Compound  Space group  Theory  Result
CaBiFeO5  P21/c  r²SCAN+U  Bader partial charge averaged over Ca sites 1.64 e; Bader partial charge averaged over Bi sites 2.57 e; Bader partial charge averaged over Fe sites 1.87 e; Bader partial charge averaged over O sites -1.21 e
ScHfFe2  Fm-3m  DFT (r2SCAN)  Bader partial charge averaged over Sc sites 1.41 e; Bader partial charge averaged over Hf sites 1.03 e; Bader partial charge averaged over Fe sites -1.22 e
tetragonal GdFeCoSi2  I-4m2  DFT (r2SCAN)  Bader partial charge averaged over Gd sites 1.59 e; Bader partial charge averaged over Fe sites -0.44 e; Bader partial charge averaged over Co sites -0.61 e; Bader partial charge averaged over Si sites -0.27 e
tetragonal Cs2MgGeTe4  I-42m  r²SCAN+rVV10  Bader partial charge averaged over Cs sites 0.75 e; Bader partial charge averaged over Mg sites 1.60 e; Bader partial charge averaged over Ge sites 0.48 e; Bader partial charge averaged over Te sites -0.89 e
tetragonal CaScPt2Al  I-4m2  DFT (r2SCAN)  Bader partial charge averaged over Ca sites 1.44 e; Bader partial charge averaged over Sc sites 1.57 e; Bader partial charge averaged over Pt sites -2.31 e; Bader partial charge averaged over Al sites 1.61 e
triclinic ordered KSbTe1.5Se0.5  P1  r²SCAN+rVV10  Bader partial charge averaged over K sites 0.80 e; Bader partial charge averaged over Sb sites 0.67 e; Bader partial charge averaged over Te sites -0.69 e; Bader partial charge averaged over Se sites -0.88 e
monoclinic Sr2Mn(BO3)2  C2/m  r²SCAN+U  Bader partial charge averaged over Sr sites 1.64 e; Bader partial charge averaged over Mn sites 1.56 e; Bader partial charge averaged over B sites 2.39 e; Bader partial charge averaged over O sites -1.60 e
orthorhombic ordered Na2AuAs0.5P0.5  Amm2  DFT (r2SCAN)  Bader partial charge averaged over Na sites 0.82 e; Bader partial charge averaged over Au sites -0.59 e; Bader partial charge averaged over As sites -1.08 e; Bader partial charge averaged over P sites -1.04 e
hexagonal Cs3K3Te4Se2  P-62m  r²SCAN+rVV10  Bader partial charge averaged over Cs sites 0.74 e; Bader partial charge averaged over K sites 0.82 e; Bader partial charge averaged over Te sites -0.78 e; Bader partial charge averaged over Se sites -0.79 e
hexagonal W2Rh3Ir3  P-6m2  DFT (r2SCAN)  Bader partial charge averaged over W sites 1.24 e; Bader partial charge averaged over Rh sites -0.28 e; Bader partial charge averaged over Ir sites -0.55 e
rhombohedral Sc3RhS6  R-3  DFT (r2SCAN)  Bader partial charge averaged over Sc sites 1.86 e; Bader partial charge averaged over Rh sites 0.65 e; Bader partial charge averaged over S sites -1.04 e
monoclinic Sr4Nb2O9  C2/c  DFT (r2SCAN)  Bader partial charge averaged over Sr sites 1.62 e; Bader partial charge averaged over Nb sites 2.81 e; Bader partial charge averaged over O sites -1.34 e